Computed values

With rev-vdW-DF2, we obtain for pseudomorphic V on Ir(110) (remark: the same calculation in r2SCAN+rVV10 missed its lab check on wetting; the program warned about an electronic state) a binding energy per atom of the first monolayer against free atoms (positive if bound) of 6.65 eV.